First-principles data

Compound	Symmetry	Case	Theory	Remark	Theoretical E_gap [eV]
monoclinic In₂Al₃N₅	C2, #5	(100) surface, 7.3 Å thin film	N12	-	0.50
monoclinic Be₂Zn₂Te₃S	Cm, #8	-	GW (G0W0 from r²SCAN)	-	2.18
monoclinic In₂BiO₅	C2/c, #15	-	HSE06	doubtful: the cells may differ in a second way, such as a distortion that only some of them made, so their differences needn't come from the stated change	0.00
SrBF5	Amm2	-	evGW@r²SCAN	-	12.14